DFT results

Crystal, Case, Theory, Remark, Result
amorphous InGaZnO_x (In/Ga/Zn molar ratio 5/1/6), "In atom (bonded to 5 O; 3.45 Å from the defect) at interstitial H (charge -1; as a hydroxyl; nearest metals Zn at 2.5 Å, Zn at 2.6 Å, Ga at 2.7 Å, In at 2.7 Å and In at 2.8 Å)", HSE06 on r2SCAN geometries, "such values missed their lab check, which had only other elements; a learned potential made the glass; it may ionize in a larger cell; metals trap two of the electrons, and in HSE06 such forms are almost never as stable as charge +1; includes a lasting rearrangement of the glass", ¹¹⁵In nuclear quadrupole coupling constant (C_Q) 122 MHz
amorphous In-Ga-Zn oxide (In:Ga:Zn = 2:1:3), "In atom (bonded to 6 O; 3.55 Å from the defect) at an O vacancy (charge +2; the missing O was bonded to 1 Ga and 3 Zn; nearest metals Zn at 2.2 Å, Ga at 2.2 Å, Zn at 2.2 Å, Zn at 2.6 Å and Ga at 3.2 Å)", r2SCAN, "such values missed their lab check, which had only other elements; a learned potential made the glass; includes a lasting rearrangement of the glass", ¹¹⁵In nuclear quadrupole coupling constant (C_Q) 196 MHz; electric field gradient asymmetry parameter 0.66
amorphous In-Ga mixed oxide with a molar In-to-Ga ratio of 2:1, "In atom (bonded to 6 O at 2.06 to 2.30 Å) (the higher in coupling of 2 such), quenched structure 7, no defects", LAK on r2SCAN geometries, "such values missed their lab check, which had only other elements; a learned potential made the glass", ¹¹⁵In nuclear quadrupole coupling constant (C_Q) -181 MHz
amorphous In-Ga mixed oxide with a molar In-to-Ga ratio of 1:1, "In atom (bonded to 6 O; 3.47 Å from the defect) at an O vacancy holding one H (charge -1; as H on metal; the missing O was bonded to 2 In and 1 Ga; nearest metals Ga at 1.9 Å, In at 2.3 Å, In at 2.5 Å, In at 3.6 Å and Ga at 3.7 Å)", HSE06 on r2SCAN geometries, "such values missed their lab check, which had only other elements; a learned potential made the glass; it may ionize in a larger cell; metals trap two of the electrons, and in HSE06 such forms are almost never as stable as charge +1", ¹¹⁵In nuclear quadrupole coupling constant (C_Q) 199 MHz
amorphous InGaZnO_x (In/Ga/Zn molar ratio 3/1/2), "In atom (bonded to 6 O; 3.22 Å from the defect) at an O vacancy with one H 3.3 Å away (charge -1; as H on metal; the missing O was bonded to 3 In and 1 Zn; the metals nearest to the vacant site are In at 1.7 Å, In at 2.1 Å, In at 2.5 Å, In at 2.7 Å and Zn at 3.7 Å)", r2SCAN, "such values missed their lab check, which had only other elements; a learned potential made the glass; it may ionize in a larger cell; metals trap two of the electrons, and in HSE06 such forms are almost never as stable as charge +1", ¹¹⁵In nuclear quadrupole coupling constant (C_Q) 174 MHz; electric field gradient asymmetry parameter 0.64
amorphous InGaZnO_x (In/Ga/Zn molar ratio 3/1/1), "In atom (bonded to 4 O; 3.07 Å from the defect) at an O vacancy with one H 3.6 Å away (charge -1; as H on metal; the missing O was bonded to 3 In; the metals nearest to the vacant site are Ga at 1.7 Å, In at 1.7 Å, In at 2.3 Å, In at 3.1 Å and In at 3.1 Å)", LAK on r2SCAN geometries, "such values missed their lab check, which had only other elements; a learned potential made the glass; it may ionize in a larger cell; metals trap two of the electrons, and in HSE06 such forms are almost never as stable as charge +1", ¹¹⁵In nuclear quadrupole coupling constant (C_Q) 255 MHz
amorphous InGaZnO_x (In/Ga/Zn molar ratio 4/1/1), "In atom (bonded to 5 O; 3.72 Å from the defect) at an O vacancy holding one H (charge +1; as H on metal; the missing O was bonded to 3 In; nearest metals In at 2.1 Å, In at 2.2 Å, In at 2.2 Å, In at 3.0 Å and In at 3.5 Å)", HSE06 on r2SCAN geometries, "such values missed their lab check, which had only other elements; a learned potential made the glass", ¹¹⁵In nuclear quadrupole coupling constant (C_Q) 305 MHz
amorphous In-Ga mixed oxide with a molar In-to-Ga ratio of 3:1, "In atom (bonded to 5 O at 2.07 to 2.36 Å), quenched structure 5, no defects", r2SCAN with semicore states, "such values missed their lab check, which had only other elements; a learned potential made the glass", ¹¹⁵In nuclear quadrupole coupling constant (C_Q) 279 MHz
amorphous In-Zn mixed oxide with a molar In-to-Zn ratio of 2:1, "In atom (bonded to 5 O; 2.74 Å from the defect) at interstitial H (charge -1; as a hydroxyl; nearest metals Zn at 2.1 Å, Zn at 2.4 Å, In at 2.7 Å, In at 2.8 Å and In at 2.9 Å)", LAK on r2SCAN geometries, "such values missed their lab check, which had only other elements; a learned potential made the glass; it may ionize in a larger cell; metals trap two of the electrons, and in HSE06 such forms are almost never as stable as charge +1", ¹¹⁵In nuclear quadrupole coupling constant (C_Q) -242 MHz
amorphous In-Ga mixed oxide with a molar In-to-Ga ratio of 1:2, "In atom (bonded to 6 O; 3.63 Å from the defect) at an O vacancy (charge 0; the missing O was bonded to 1 In and 2 Ga; nearest metals Ga at 1.2 Å, In at 2.2 Å, Ga at 2.6 Å, Ga at 2.8 Å and Ga at 3.5 Å)", HSE06 on r2SCAN geometries, "such values missed their lab check, which had only other elements; a learned potential made the glass; the sign means little, as η is near 1", ¹¹⁵In nuclear quadrupole coupling constant (C_Q) 205 MHz
amorphous InGaZnO_x (In/Ga/Zn molar ratio 1/2/1), "In atom (bonded to 6 O at 2.04 to 2.37 Å), quenched structure 8, no defects", LAK on r2SCAN geometries, "such values missed their lab check, which had only other elements; a learned potential made the glass", ¹¹⁵In nuclear quadrupole coupling constant (C_Q) -351 MHz
amorphous In-Zn mixed oxide with a molar In-to-Zn ratio of 1:3, "In atom (neighbours O at 2.05, 2.17, 2.19, 2.27 and 2.29 Å; nearest metal Zn at 2.96 Å; 3.04 Å from the defect) at interstitial H (charge +1; as a hydroxyl; nearest metals Zn at 2.3 Å, Zn at 2.5 Å, In at 2.8 Å, In at 2.8 Å and In at 3.0 Å)", r2SCAN, "such values missed their lab check, which had only other elements; a learned potential made the glass; includes a lasting rearrangement of the glass; the sign means little, as η is near 1", ¹¹⁵In nuclear quadrupole coupling constant (C_Q) 191 MHz; electric field gradient asymmetry parameter 1
amorphous InGaZnO4 quenched at 3 K/ps, "In atom (bonded to 6 O; 3.88 Å from the defect) at an O vacancy holding two H (charge 0; as two H on metals; the missing O was bonded to 2 In and 2 Zn; nearest metals In at 2.0 Å, Zn at 2.0 Å, Zn at 2.2 Å, In at 2.7 Å and Ga at 3.3 Å)", r2SCAN, "such values missed their lab check, which had only other elements; a learned potential made the glass; the sign means little, as η is near 1", ¹¹⁵In nuclear quadrupole coupling constant (C_Q) 125 MHz; electric field gradient asymmetry parameter 0.96
amorphous InGaZnO_x (In/Ga/Zn molar ratio 2/3/1), "In atom (bonded to 6 O; 2.62 Å from the defect) at an O vacancy (charge 0; the missing O was bonded to 2 In, 1 Ga and 1 Zn; nearest metals Zn at 1.6 Å, Ga at 1.7 Å, In at 2.4 Å, In at 2.6 Å and In at 3.5 Å)", HSE06 on r2SCAN geometries, "such values missed their lab check, which had only other elements; a learned potential made the glass", ¹¹⁵In nuclear quadrupole coupling constant (C_Q) 186 MHz
amorphous In-Zn oxide (In:Zn = 1:1), "In atom (bonded to 6 O; 3.33 Å from the defect) at an O vacancy holding one H (charge +1; as H on metal; the missing O was bonded to 2 In and 2 Zn; nearest metals Zn at 1.9 Å, In at 2.1 Å, In at 2.2 Å, Zn at 2.3 Å and Zn at 3.0 Å)", LAK on r2SCAN geometries, "such values missed their lab check, which had only other elements; a learned potential made the glass", ¹¹⁵In nuclear quadrupole coupling constant (C_Q) 240 MHz
In2O3 with an amorphous structure, "In atom (bonded to 5 O at 2.03 to 2.18 Å), quenched structure 6, no defects", r2SCAN with semicore states, "such values missed their lab check, which had only other elements; a learned potential made the glass", ¹¹⁵In nuclear quadrupole coupling constant (C_Q) 100 MHz
amorphous In-Ga mixed oxide with a molar In-to-Ga ratio of 1:5, "In atom (bonded to 5 O; 3.59 Å from the defect) at an O vacancy (charge +2; the missing O was bonded to 2 In and 2 Ga; nearest metals Ga at 1.7 Å, Ga at 2.2 Å, In at 2.5 Å, In at 2.9 Å and Ga at 3.1 Å)", HSE06 on r2SCAN geometries, "such values missed their lab check, which had only other elements; a learned potential made the glass; includes a lasting rearrangement of the glass", ¹¹⁵In nuclear quadrupole coupling constant (C_Q) 225 MHz
amorphous In-Ga-Zn oxide (In:Ga:Zn = 1:3:2), "In atom (with a share of the trapped electrons; neighbours O at 2.07, 2.13 and 2.18 Å; nearest metal Zn at 2.80 Å; 1.58 Å from the defect) at an O vacancy (charge 0; the missing O was bonded to 1 In, 2 Ga and 1 Zn; nearest metals In at 1.6 Å, Ga at 2.0 Å, Zn at 2.1 Å, Ga at 2.2 Å and Zn at 3.6 Å)", r2SCAN, "such values missed their lab check, which had only other elements; a learned potential made the glass", ¹¹⁵In nuclear quadrupole coupling constant (C_Q) -267 MHz; electric field gradient asymmetry parameter 0.54
amorphous In-Zn mixed oxide with a molar In-to-Zn ratio of 1:2, "In atom (bonded to 5 O; 3.09 Å from the defect) at an O vacancy with one H 4.2 Å away (charge -1; as H on metal; the missing O was bonded to 2 In and 2 Zn; the metals nearest to the vacant site are In at 1.6 Å, Zn at 2.0 Å, Zn at 2.5 Å, In at 3.1 Å and Zn at 3.3 Å)", HSE06 on r2SCAN geometries, "such values missed their lab check, which had only other elements; a learned potential made the glass; it may ionize in a larger cell; metals trap two of the electrons, and in HSE06 such forms are almost never as stable as charge +1", ¹¹⁵In nuclear quadrupole coupling constant (C_Q) -239 MHz
amorphous InGaZnO_x (In/Ga/Zn molar ratio 3/2/1), "In atom (bonded to 5 O at 2.08 to 2.31 Å), quenched structure 7, no defects", r2SCAN with semicore states, "such values missed their lab check, which had only other elements; a learned potential made the glass; the sign means little, as η is near 1", ¹¹⁵In nuclear quadrupole coupling constant (C_Q) 276 MHz
amorphous InGaZnO_x (In/Ga/Zn molar ratio 2/1/2), "In atom (bonded to 5 O; to 4 O without the defect; 2.67 Å from the defect) at two interstitial H from a split H2 (charge 0; as one H on metal and a hydroxyl; the metals nearest to either H are Zn at 1.6 Å, In at 2.7 Å, In at 2.8 Å, Zn at 2.8 Å and In at 3.1 Å)", LAK on r2SCAN geometries, "such values missed their lab check, which had only other elements; a learned potential made the glass", ¹¹⁵In nuclear quadrupole coupling constant (C_Q) -403 MHz
amorphous In-Zn mixed oxide with a molar In-to-Zn ratio of 5:1, "In atom (bonded to 6 O; 2.97 Å from the defect) at interstitial H (charge +1; as a hydroxyl; nearest metals Zn at 2.4 Å, In at 2.6 Å, In at 2.7 Å, In at 2.8 Å and Zn at 2.8 Å)", LAK on r2SCAN geometries, "such values missed their lab check, which had only other elements; a learned potential made the glass; the sign means little, as η is near 1", ¹¹⁵In nuclear quadrupole coupling constant (C_Q) 112 MHz
amorphous InGaZnO_x (In/Ga/Zn molar ratio 10/1/1), "In atom (with a share of the trapped electrons; neighbours O at 2.08, 2.09 and 2.24 Å; nearest metal In at 2.92 Å; 1.36 Å from the defect) at an O vacancy (charge 0; the missing O was bonded to 4 In; nearest metals In at 1.4 Å, In at 2.1 Å, In at 2.2 Å, In at 2.5 Å and In at 3.8 Å)", r2SCAN, "such values missed their lab check, which had only other elements; a learned potential made the glass; it may ionize in a larger cell", ¹¹⁵In nuclear quadrupole coupling constant (C_Q) 278 MHz; electric field gradient asymmetry parameter 0.41